revPBE+D3(BJ) gives cubic Cd2KCsCl6 (Fm-3m, cubic) (remark: doubtful: the cell and its end members may not have kept one structure) an energy of mixing ΔE_mix (reference states: CsCdCl3 and KCdCl3, both in space group Pm-3m) of 1.180 meV per atom.